Simulation summary

Mn<sub>3</sub>AlB<sub>4</sub> in Pmmm, neutral B-site vacancy (3-fold site), supercell size: 32 atoms, reference: pure elements by PET-OMat-S (machine-learned potential) -> formation energy E<sub>f</sub> 0.33 eV
RbHg2F5 in Immm, neutral Hg vacancy, 32-atom cell, from the pure elements by r2SCAN+D3(BJ)-ATM -> formation energy E<sub>f</sub> 4.95 eV
MnFe<sub>5</sub>Pd<sub>2</sub> in Pmmm, neutral Fe-site vacancy (next to 10 Fe and 4 Pd), supercell size: 32 atoms, reference: pure elements by MACE-MPA-0 (machine-learned potential) -> formation energy E<sub>f</sub> 1.27 eV
In4AlN2As3 in P1, neutral N interstitial, 30-atom cell, from the pure elements by hybrid DFT (HSE06) (remark: doubtful: it includes the strain energy of another functional's geometry) -> formation energy E<sub>f</sub> 2.29 eV
MnSnIn<sub>4</sub>S<sub>8</sub> in R3m, neutral In-site vacancy (6-fold site), supercell size: 28 atoms, reference: pure elements by hybrid DFT (HSE06) (remark: not the ground state; doubtful: it includes the strain energy of another functional's geometry) -> formation energy E<sub>f</sub> 0.35 eV
MgCdHgTe<sub>3</sub> in P-4m2, neutral antisite Mg on the Hg sublattice (site 2 of 2), supercell size: 24 atoms, reference: pure elements by DFT (PBEsol) -> formation energy E<sub>f</sub> -1.34 eV
Zr<sub>2</sub>Ir<sub>3</sub>PtSi<sub>4</sub> in P-4m2, neutral antisite Ir on the Zr sublattice, supercell size: 40 atoms, reference: pure elements by vdW-DF2 (remark: doubtful: it includes the strain energy of another functional's geometry) -> formation energy E<sub>f</sub> 2.65 eV
TiTaFeCo in F-43m, neutral Ta vacancy, 32-atom cell, from the pure elements by DFT (r2SCAN) (remark: doubtful) -> formation energy E<sub>f</sub> 3.15 eV
LiO (dilithium peroxide) in P4<sub>2</sub>/mnm, neutral O-site vacancy, Li-rich case, periodic cell with 32 atoms by AM05 (remark: doubtful: it includes the strain energy of another functional's geometry) -> formation energy E<sub>f</sub> -2.17 eV
TaRhP in P31m, neutral antisite Rh on the P sublattice (9-fold site), supercell size: 27 atoms, reference: pure elements by TM (remark: doubtful: it includes the strain energy of another functional's geometry) -> formation energy E<sub>f</sub> 2.10 eV
Mg<sub>4</sub>Bi<sub>3</sub> in I-43d, neutral Bi-site vacancy, Bi-rich case, periodic cell with 28 atoms by MACE-MPA-0 (machine-learned potential) -> formation energy E<sub>f</sub> 0.88 eV
LiMoS<sub>2</sub> in P-1, neutral S-site vacancy (site 2 of 4), supercell size: 32 atoms, reference: pure elements by DFT (r2SCAN) -> formation energy E<sub>f</sub> 4.03 eV
Na<sub>2</sub>TlSbI<sub>6</sub> in R3, neutral I-site vacancy (site 2 of 2), supercell size: 30 atoms, reference: pure elements by hybrid DFT (HSE06) (remark: doubtful: it includes the strain energy of another functional's geometry) -> formation energy E<sub>f</sub> 1.72 eV
anatase titanium(IV) oxide, neutral O-site vacancy, O-rich case, periodic cell with 30 atoms by DFT (r2SCAN) -> formation energy E<sub>f</sub> 5.49 eV
LaGe<sub>5</sub> in Immm, neutral Ge-site vacancy (10-fold site), Ge-rich case, periodic cell with 24 atoms by DFT (PBEsol) -> formation energy E<sub>f</sub> 0.14 eV
Ba<sub>2</sub>Ag<sub>4</sub>SnGe<sub>3</sub> in P-4m2, neutral Ba-site vacancy, supercell size: 30 atoms, reference: pure elements by DFT (PBEsol) -> formation energy E<sub>f</sub> 3.81 eV
CuInGa4O8 in F-43m, neutral Cu-on-Ga antisite, 28-atom cell, from the pure elements by DFT (r2SCAN) -> formation energy E<sub>f</sub> 2.56 eV
MgAgCu<sub>2</sub> in I-4m2, neutral antisite Cu on the Ag sublattice, supercell size: 32 atoms, reference: pure elements by PET-OMat-S (machine-learned potential) -> formation energy E<sub>f</sub> 0.07 eV
Zr<sub>3</sub>V<sub>2</sub>Ge<sub>3</sub> in P6<sub>3</sub>/mcm, neutral interstitial Zr, supercell size: 32 atoms, reference: pure elements by hybrid DFT (HSE06) (remark: doubtful: it includes the strain energy of another functional's geometry) -> formation energy E<sub>f</sub> 3.81 eV
Sr<sub>2</sub>WAgO<sub>6</sub> in C2/m, neutral O-site vacancy (next to 1 W), supercell size: 30 atoms, reference: pure elements by DFT (r2SCAN) -> formation energy E<sub>f</sub> 1.30 eV
MgLaSn in P31m, neutral Sn-site vacancy (next to 3 La and 6 Mg), supercell size: 27 atoms, reference: pure elements by DFT (r2SCAN) -> formation energy E<sub>f</sub> 2.02 eV
ZrAuGa<sub>2</sub> in P4/mmm, neutral antisite Zr on the Au sublattice, supercell size: 32 atoms, reference: pure elements by DFT (r2SCAN) -> formation energy E<sub>f</sub> 0.39 eV
ZrGaAl in Pnma, neutral interstitial Zr, supercell size: 24 atoms, reference: pure elements by DFT-LDA (remark: doubtful: it includes the strain energy of another functional's geometry) -> formation energy E<sub>f</sub> 5.06 eV
HgGa<sub>2</sub>S<sub>2</sub>Se<sub>2</sub> in P1, neutral Hg-site vacancy, supercell size: 35 atoms, reference: pure elements by DFT-LDA (remark: doubtful: it includes the strain energy of another functional's geometry) -> formation energy E<sub>f</sub> 2.52 eV
Sc<sub>4</sub>BiSe<sub>3</sub> in Pmmm, neutral antisite Bi on the Sc sublattice (site 3 of 3), supercell size: 32 atoms, reference: pure elements by hybrid DFT (HSE06) (remark: doubtful: it includes the strain energy of another functional's geometry) -> formation energy E<sub>f</sub> 3.96 eV
Ga4Al3N5P2 in Cm, neutral N vacancy (site 5 of 5), 28-atom cell, from the pure elements by r2SCAN+D4 (remark: doubtful: it includes the strain energy of another functional's geometry) -> formation energy E<sub>f</sub> 3.72 eV
ScTi<sub>2</sub>InC in P4/mmm, neutral interstitial C, supercell size: 30 atoms, reference: pure elements by DFT (PBEsol) -> formation energy E<sub>f</sub> -0.47 eV
CsScHgF6 in P312, neutral H interstitial, 27-atom cell, from the pure elements by r2SCAN+D3(BJ)-ATM -> formation energy E<sub>f</sub> 0.38 eV
Yb5Au3 in I4/mcm, neutral Au-on-Yb antisite (4-fold site), 32-atom cell, Yb-rich by DFT (PBEsol) -> formation energy E<sub>f</sub> 1.82 eV
Zn<sub>7</sub>S<sub>6</sub>Te in R3m, neutral antisite Te on the Zn sublattice (site 2 of 7), supercell size: 42 atoms, reference: pure elements by PET-OMat-S+D3(BJ) (machine-learned potential) -> formation energy E<sub>f</sub> 3.71 eV
MgCd5Te6 in P-4m2, neutral Cd vacancy (site 2 of 3), 24-atom cell, from the pure elements by DFT (PBEsol) -> formation energy E<sub>f</sub> 2.63 eV
SnSSe in R3m, neutral Se-site vacancy (site 1 of 2), supercell size: 24 atoms, reference: pure elements by DFT (PBEsol) -> formation energy E<sub>f</sub> 1.12 eV